First-principles data

Compound  Case  Theory  Remark  Longest Ru-C bond length in the adsorbate [Å]  Longest C-O bond length in the adsorbate [Å]
Ru(dmbd)(CO)3 adsorbed on Al-terminated RuAl(100) precovered with 22.3 Ru per nm²  1.61 nm² cell, dmbd: 2,3-dimethylbutadiene  rev-vdW-DF2  an adsorbed state may be short-lived; it may split as it lands; the search may have missed a lower arrangement of the layer  2.27  1.30